- Sc₄RuCu₂Ga [R3̄m, rhombohedral], point defect Sn_Ga, 1 of 4 replaced: GGA-PBEsol substitution energy 0.00 eV
- NaCuCdS2 [P3m1], Ag substituting for Cd, 1 in 9: MACE-MPA-0 (machine-learned potential) substitution energy 0.71 eV
- Y₂AsSb [R3̄m, rhombohedral], point defect Hf_Y, 1 of 14 replaced: optPBE-vdW (remark: doubtful: it includes the strain energy of another functional's geometry) substitution energy 1.51 eV
- Rb₄KNaSb₂ [P6̄m2, hexagonal], point defect Sn_Sb (next to 3 K and 8 Rb), 1 of 8 replaced: GGA-PBEsol substitution energy 1.53 eV
- Ti₆Ni₇Al₁₆ [Fm3̄m, cubic], point defect Co_Ni (site 1 of 2), 1 of 7 replaced: OFR2 (remark: doubtful: it includes the strain energy of another functional's geometry) substitution energy 0.02 eV
- metallic rhodium, point defect Gd_Rh, 1 of 27 replaced: GGA-PBEsol substitution energy -0.43 eV
- Ca₂Pt₂Sn [C2/m, monoclinic], point defect As_Sn, 1 of 6 replaced: r2SCAN+D3(BJ) substitution energy -0.30 eV
- Ti₂MoSi₂ [P4/mbm, tetragonal], point defect W_Mo, 1 of 6 replaced: GGA-PBEsol substitution energy 0.22 eV
- tellurium dioxide [Ima2, orthorhombic], point defect N_O (site 2 of 3), 1 of 32 replaced: MACE-MPA-0 (machine-learned potential) substitution energy 4.35 eV
- BaMg₆Al₂ [P4/mmm, tetragonal], point defect Sn_Mg (12-fold site), 1 of 48 replaced: r2SCAN+SOC (remark: doubtful: it includes the strain energy of another functional's geometry) substitution energy -0.57 eV
- MoN [P63/mmc], Pb substituting for Mo (site 2 of 2), 1 in 16: GGA-PBEsol substitution energy 6.57 eV
- C54 TiSi2 [Fddd], Pb substituting for Ti, 1 in 12: HSE substitution energy 6.27 eV
- Mo₃Cr [Pm3̄n, cubic], point defect Co_Cr, 1 of 8 replaced: LDA (remark: doubtful: it includes the strain energy of another functional's geometry) substitution energy -0.16 eV
- Sn₂Ge₂STe₃ [R3m, rhombohedral], point defect Sb_Sn (3-fold site), 1 of 8 replaced: PET-OMat-S (machine-learned potential) substitution energy 0.79 eV
- α-silver gallium oxide [R3̄m, rhombohedral], point defect Ge_O, 1 of 14 replaced: GGA-PBEsol substitution energy 6.32 eV
- ZrCuGa [P6̄m2, hexagonal], point defect Sc_Zr (site 1 of 2), 1 of 12 replaced: r2SCAN+SOC substitution energy -0.03 eV
- VSiC₂ [P3m1, trigonal], point defect P_Si (site 2 of 3), 1 of 12 replaced: GGA-PBEsol substitution energy 0.51 eV
- lanthanum(III) oxide [C2/m, monoclinic], point defect N_O (6-fold site), -1% (112̄0) epitaxial strain, dopant fraction 1/18: vdW-DF-C09 (remark: doubtful: it includes the strain energy of another functional's geometry) substitution energy 5.11 eV
- Y₆CoCu₅ [C2/m, monoclinic], point defect Au_Cu (site 2 of 3), 1 of 10 replaced: GGA-PBEsol substitution energy -1.21 eV
- Pd₃S [Cmcm, orthorhombic], point defect P_S, 1 of 8 replaced: BEEF-vdW (remark: doubtful: it includes the strain energy of another functional's geometry) substitution energy -0.52 eV
- Y3Sc2In2N7 [R3m], Ca substituting for Y (site 1 of 3), 1 in 9: GGA-PBEsol substitution energy 2.29 eV
- NaMnBi [P4/nmm], As substituting for Bi, 1 in 8: GGA-PBEsol substitution energy -0.88 eV
- Ga₈Ge [C2/m, monoclinic], point defect Zn_Ga (next to 8 Ga and 1 Ge), 1 of 24 replaced: GGA-PBEsol (remark: doubtful) substitution energy 0.16 eV
- Ge₅Si₇ [P4̄m2, tetragonal], point defect Sn_Si (site 1 of 4), 1 of 28 replaced: MS0 (remark: doubtful: it includes the strain energy of another functional's geometry) substitution energy 0.49 eV